We ran DFT-r2SCAN on monoclinic Zr$_{2}$RhIrAs$_{2}$ (Pm, #6) and found that its elastic stiffness C46 is 10.3 GPa.
We ran DFT-r2SCAN on tetragonal TaAuZn (P4/nmm, #129) and found that its elastic stiffness C11 is 242 GPa, its elastic stiffness C12 is 122 GPa, its elastic stiffness C13 is 123 GPa, its elastic stiffness C33 is 208 GPa, its elastic stiffness C44 is 56.9 GPa and its elastic stiffness C66 is 22.3 GPa.
When orthorhombic Ca$_{2}$Cu$_{2}$Si$_{3}$ (Cmcm, #63) is calculated with DFT-r2SCAN, the elastic stiffness C11 is 153 GPa, the elastic stiffness C12 is 35.8 GPa, the elastic stiffness C13 is 43.0 GPa, the elastic stiffness C22 is 173 GPa, the elastic stiffness C23 is 42.2 GPa and the elastic stiffness C33 is 179 GPa.
When triclinic C$_{12}$H$_{11}$NO$_{2}$S (P-1, #2) is calculated with r2SCAN+rVV10, the elastic stiffness C45 is 0.0 GPa, the elastic stiffness C46 is 1.5 GPa and the elastic stiffness C56 is -1.5 GPa.
When monoclinic Na$_{4}$BiInO$_{6}$ (C2, #5) is calculated with DFT-r2SCAN, the elastic stiffness C11 is 182 GPa, the elastic stiffness C12 is 60.3 GPa, the elastic stiffness C13 is 32.6 GPa, the elastic stiffness C22 is 186 GPa, the elastic stiffness C23 is 31.6 GPa and the elastic stiffness C33 is 139 GPa.
When ScCu2Ga2 (Immm) is calculated with DFT-r2SCAN, the elastic stiffness C44 is 61.4 GPa, the elastic stiffness C55 is 76.1 GPa and the elastic stiffness C66 is 69.7 GPa.
When rhombohedral CsWBr$_{6}$ (R3m, #160) is calculated with r2SCAN+U+rVV10, the elastic stiffness C11 is 18.7 GPa, the elastic stiffness C12 is 8.3 GPa, the elastic stiffness C13 is 7.1 GPa, the elastic stiffness C33 is 18.1 GPa, the elastic stiffness C44 is 2.2 GPa and the elastic stiffness C14 is 2.5 GPa.
We ran r2SCAN+rVV10 on triclinic As$_{2}$OS$_{2}$ (P-1, #2) and found that its elastic stiffness C45 is -8.5 GPa, its elastic stiffness C46 is 3.2 GPa and its elastic stiffness C56 is -3.3 GPa.